RPBE predicts that GaScAl2O6 in R3, #146 (remark: doubtful: it includes the strain energy of another functional's geometry) has an energy of mixing from GaAl3O6 and GaSc3O6 in the R3 structure of 32.02 meV/atom.